{"compound": "Cu2InAlO4", "space_group": "Imm2", "system": "-1% biaxial strain in the (100) plane", "method": "PBEsol", "hole mass (harmonic mean over directions) [m_e]": 3.066, "energy relative to the unstrained cell [meV/atom]": 2.910, "mean in-plane stress, positive in tension [GPa]": -3.768}
{"compound": "AgLi3H8N4", "space_group": "I-4", "system": "-1.5% biaxial strain in the (001) plane", "method": "revTPSS", "remark": "doubtful", "hole mass (harmonic mean over directions) [m_e]": 2.529}
{"compound": "ordered LiTa0.5Nb0.5O3", "space_group": "C2, no. 5", "system": "+2% uniaxial strain along [010]", "method": "PBE", "hole mass (harmonic mean over directions) [m_e]": 1.487}
{"compound": "GeSi3O8", "space_group": "Cmmm", "system": "-0.8% biaxial strain in the (001) plane", "method": "PBE", "hole mass (harmonic mean over directions) [m_e]": 1.249}
{"compound": "ordered Sc0.25In0.5Ga0.25N", "space_group": "Cm, no. 8", "system": "at 2.5 GPa", "method": "revTPSS", "remark": "doubtful", "hole mass (harmonic mean over directions) [m_e]": 1.225}
{"compound": "cesium selenide", "space_group": "P63/mmc, no. 194", "method": "PBE", "remark": "doubtful", "hole mass (harmonic mean over directions) [m_e]": 0.978}
{"compound": "PbSi2N4", "space_group": "Pm, no. 6", "method": "PBE", "remark": "doubtful", "hole mass (harmonic mean over directions) [m_e]": 1.990}
{"compound": "strontium zirconium titanium oxide Sr3Zr2TiO9", "space_group": "Cmmm, no. 65", "method": "PBEsol", "hole mass (harmonic mean over directions) [m_e]": 1.396}
{"compound": "ordered Cd0.5Zn0.5S0.75Se0.25", "space_group": "P3m1, no. 156", "method": "PBEsol", "hole mass (harmonic mean over directions) [m_e]": 0.318, "shear modulus (Hill average) [GPa]": 22.58, "Young's modulus (Hill average) [GPa]": 60.70, "elastic constant C11 [GPa]": 94.59, "elastic constant C12 [GPa]": 50.76}
{"compound": "gallium aluminum nitride GaAl2N3", "space_group": "C222, no. 21", "system": "+3% biaxial strain in the (100) plane, other dimensions held", "method": "LDA", "hole mass (harmonic mean over directions) [m_e]": 0.560}
{"compound": "ordered AgTa0.5Nb0.5O3", "space_group": "R3, no. 146", "system": "at 6 GPa", "method": "PBE", "hole mass (harmonic mean over directions) [m_e]": 1.861}
{"compound": "yttrium tantalate", "space_group": "P-4m2, no. 115", "method": "WC", "hole mass (harmonic mean over directions) [m_e]": 1.323}
{"compound": "titanium dioxide", "space_group": "P3221, no. 154", "expt.": "TiO2 (anatase, I41/amd): hole mass 0.8 m_e (298 K)", "method": "r2SCAN", "remark": "doubtful", "hole mass (harmonic mean over directions) [m_e]": 1.691}
{"compound": "In2Al5AsSb4P2", "space_group": "Cm, no. 8", "system": "+0.5% uniaxial strain along [100]", "method": "PBEsol", "hole mass (harmonic mean over directions) [m_e]": 0.267, "energy relative to the unstrained cell [meV/atom]": 0.121, "uniaxial stress, positive in tension [GPa]": 0.291}
{"compound": "BaPbZr2O6", "space_group": "Pmm2", "system": "-1.2% uniaxial strain along [100]", "method": "LDA", "remark": "doubtful", "hole mass (harmonic mean over directions) [m_e]": 1.536}
{"compound": "double perovskite MgPb2TeO6", "space_group": "Fm-3m, no. 225", "system": "-0.75% biaxial strain in the (001) plane", "method": "AM05", "remark": "doubtful", "hole mass (harmonic mean over directions) [m_e]": 1.480}
{"compound": "yttrium niobate", "space_group": "I41md, no. 109", "method": "PBE+U", "hole mass (harmonic mean over directions) [m_e]": 2.071}
{"compound": "InAl3P4", "space_group": "R3m", "system": "+1.5% biaxial strain in the (10-10) plane, other dimensions held", "method": "mBJ", "hole mass (harmonic mean over directions) [m_e]": 0.427}
{"compound": "SnSi5C6", "space_group": "P3m1, no. 156", "method": "r2SCAN", "hole mass (harmonic mean over directions) [m_e]": 0.603}
{"compound": "ordered Cs0.5Na0.5PbI3", "space_group": "P4/mmm, no. 123", "method": "PBEsol", "hole mass (harmonic mean over directions) [m_e]": 0.123}
{"compound": "B2NP", "space_group": "P-6m2, no. 187", "method": "rev-vdW-DF2", "hole mass (harmonic mean over directions) [m_e]": 0.116}
{"compound": "ordered In0.75Ga0.25Se0.75S0.25", "system": "2D sheet, +1.2% biaxial strain in its plane", "method": "PBE", "remark": "doubtful", "hole mass (harmonic mean over directions) [m_e]": 5.591}
{"compound": "cesium scandium niobium oxide CsScNb2O7", "space_group": "P4/mmm, no. 123", "method": "r2SCAN", "hole mass (harmonic mean over directions) [m_e]": 1.366}
{"compound": "lithium niobium sulfide LiNbS3", "space_group": "R3c, no. 161", "method": "r2SCAN", "hole mass (harmonic mean over directions) [m_e]": 0.798}